{"formula": "L10 iron palladium", "case": "pressurized to 10 GPa", "xc": "MEAM (force field)", "atomic volume [A^3/atom]": 12.9}
{"formula": "orthorhombic HfSi4W", "sg": "F222, no. 22", "xc": "PET-MAD-S 1.6 (machine-learned potential)", "incompressibility [GPa]": 157}
{"formula": "ScNb3", "sg": "P2/m", "case": "-1% uniaxial strain along [100]", "xc": "PBEsol", "d_max from Nb to its first coordination shell [Å]": 3.558, "average lateral strain [%]": 0.388}
{"formula": "Mg4Ir10CoNiB4", "sg": "P4/m", "case": "-2.4% biaxial strain in the (001) plane", "xc": "MACE-MPA-0 (machine-learned potential)", "atomic volume [A^3/atom]": 12.5}